Computed values

Bi<sub>3</sub>AsSe<sub>3</sub> in R3m, no. 160
functional: r2SCAN
K<sub>0</sub>: 30 GPa